Computed values

Q: What does MACE-MPA-0 (machine-learned potential) give for C on the N site (CN) in titanium zinc nitride Ti3Zn3N [Fd-3m] (1 out of 4)?
A: The ΔE_sub is 2.04 eV.